Calculated properties

Q: What does PBEsol give for Ru7CuAl6 (P4/mmm)?
A: The single-crystal elastic constant C33 is 326.7 GPa, the single-crystal elastic constant C44 is 143.2 GPa and the Hill-averaged Poisson ratio is 0.285.

Q: What does PBEsol give for V_{Zr}⁰ (site 1 of 2) in Zr2Hf3CN4 (R3m) (simulation box of 30 atoms)?
A: The density of electronic states g(E) within roughly 0.4 eV on either side of the Fermi level is 0.242 states/eV per atom.

Task: estimate the PBEsol result for indium vanadate-V.
Answer: calculated maximum gap around the Fermi energy 1.592 eV and calculated energy separation between the highest filled and lowest empty states 1.592 eV

Q: What does r²SCAN give for Al substituting for Pt (site 1 of 2) in YRh2Pt (C2/m) (1 in 9)?
A: The substitution energy is -0.11 eV.